| Formula | Space group | Method | Remark | Result |
|---|---|---|---|---|
| Na4LiInO4 | No. 5 | PBEsol | doubtful | hole effective mass (harmonic mean over directions) 1.904 mₑ |
| CaMgS2 | No. 123 | PBEsol | - | hole effective mass (harmonic mean over directions) 0.444 mₑ; polycrystalline shear modulus in the Voigt-Reuss-Hill approximation 45.62 GPa; E_Hill 111.9 GPa; elastic constant C11 127.1 GPa; elastic constant C12 47.44 GPa |
| Rb2LiIrI2Br4 | No. 12 | vdW-DF2 | doubtful | hole effective mass (harmonic mean over directions) 2.342 mₑ |
| AgSr2LaSe4 | No. 10 | r2SCAN+SOC | - | hole effective mass (harmonic mean over directions) 0.608 mₑ |
| NaSr2InI6 | No. 146 | GAM | - | hole effective mass (harmonic mean over directions) 4.674 mₑ |
| MgCd2SeTe2 | Cm | r2SCAN | - | hole effective mass (harmonic mean over directions) 0.321 mₑ |
| LaAsO3 | R3m | AM05 | doubtful | hole effective mass (harmonic mean over directions) 3.594 mₑ |
| Sr2CdI6 | C2/m | vdW-DF3-opt1 | - | hole effective mass (harmonic mean over directions) 0.642 mₑ |